{"formula": "the aqueous cleavage of the Si-O bond of Si(C(CH3)3)(OH)2-OSiH3 (a cluster model of a low-k film or a silane's monolayer) by acid hydrolysis with H3O⁺", "case": "3 further explicit waters, etchant at 1 mol/L, associative path", "xc": "ωB97M-V/C-PCM//B3LYP-D4", "remark": "this method missed its lab check; the change with temperature is unreliable; probably too high, as the hydronium must stay beside the bond", "log10 of the Eyring rate per bond in s⁻¹ (80 °C, 1 mol/L of etchant)": -4.9, "log10 of the Eyring rate per bond in s⁻¹ (160 °C, 1 mol/L of etchant)": -3.6}